SnO2 in P42/mnm, #136, rutile-type structure, in tension along [001], other stresses relaxed / RPBE (remark: past the first instability in r2SCAN) / true stress at 22.5% tensile strain 27.1 GPa / true stress at 25% tensile strain 27.4 GPa / true stress at 27.5% tensile strain 27.5 GPa / true stress at 30% tensile strain 27.3 GPa / true stress at 32.5% tensile strain 26.9 GPa